DFT results

## orthorhombic CsK₂Li₃Se₃O₁₂ (space group Imm2)
DFT (r2SCAN) results
remark: doubtful: the cell and its end members may not have kept one structure
ΔH_mix relative to CsLiSeO₄ (F4̄3m) and KLiSeO₄ (F4̄3m): 0.290 meV/atom

## orthorhombic Cs₂KLi₃Se₃O₁₂ (space group Imm2)
PBEsol+D3(BJ) results
remark: doubtful: it includes the strain energy of another functional's geometry
ΔH_mix relative to CsLiSeO₄ (F4̄3m) and KLiSeO₄ (F4̄3m): -0.602 meV/atom